formula	symmetry	case	functional	remark	γ_surf [J/m2]
tetragonal K2Nb5O9	P4/mmm, #123	(001) face	r2SCAN	-	0.9
zinc-blende BeSe	F-43m, #216	(110) face	r2SCAN	-	0.6
Ba3GaN3	P63/m	(10-11) surface	r2SCAN	-	0.5
orthorhombic CsTeF5	Pbcm, #57	(111) face	r²SCAN+rVV10	-	0.2
Heusler Rh2MnGe	-	(221) face	r2SCAN	-	1.8
Rb3V5O14	P31m	(0001) surface	r2SCAN	may be polar	0.6
cubic Mg3NiO4	Pm-3m, #221	(100) face	r²SCAN+U	-	1.1
cubic PdIn2	Fm-3m, #225	(110) face	r²SCAN+rVV10	-	1.1